First-principles data

trigonal Ba3ScHf2O9 (No. 164), neutral missing hafnium atom (v_Hf), supercell size: 30 atoms, reference: pure elements | r2SCAN meta-GGA | formation energy 19.15 eV
2H-NbSe2, vanadium dopant on a niobium site, substitution level 1/8 | r2SCAN+D3(BJ) | density of states within about 0.4 eV of the Fermi level 0.347 states/eV per atom | spin polarisation near the Fermi level -22.61 % | net spin moment of the cell 5.767 μB | largest spin moment on one atom 1.597 μB
monoclinic ordered GaTe0.375Se0.375S0.25 (No. 8), neutral missing gallium atom (v_Ga) (site 5 of 8), cell size N_atoms = 32 | TASK | theoretical widest gap near the Fermi level 1.313 eV | theoretical gap between filled and empty levels 0.000 eV
trigonal CuGaTe2 (No. 156) | mBEEF | density of states within about 0.2 eV of the Fermi level 0.181 states/eV per atom | mean Fermi velocity 2.947 10⁵ m/s
orthorhombic Sc5Pd4Si6 (No. 71), silver dopant on a palladium site (Ag_Pd), 12.5% Ag doping | HSE06 hybrid DFT (remark: doubtful: the average over energy may be far from the value at the Fermi level itself, and can even change the other way) | density of states within about 0.4 eV of the Fermi level 0.218 states/eV per atom
Nb2In5, (100) film, about 10 Å thick | GGA-PBEsol | lattice constant a 2.956 Å | lattice constant b 9.993 Å | mean distance to the nearest neighbour 2.879 Å | height between the outermost atoms 9.165 Å
Hf2Ta5MoC6 (P1) | HSE06 hybrid DFT | density of states within about 0.4 eV of the Fermi level 0.197 states/eV per atom
trigonal UBi2O6 (No. 164), (11-20)-oriented surface, thickness t = 3.9 Å | PBEsol+U | ionization energy 6.21 eV
orthorhombic Sn3CuO4 (No. 38), atomically thin sheet, number of layers: 2 | r2SCAN+SOC | density of states within about 0.2 eV of the Fermi level 0.167 states/eV per atom
tetragonal MoRhPt (No. 107), (110)-oriented surface, thickness t = 3.9 Å | r2SCAN+SOC | surface energy 2.63 J/m²
Ni2GeO4 (Fd-3m), Cr substituting for Ge, 1 in 4 | PBEsol+U | net spin moment of the cell 18 μB | largest spin moment on one atom 2.258 μB
beta-LiPb | HSE06 hybrid DFT | density of states within about 0.4 eV of the Fermi level 0.289 states/eV per atom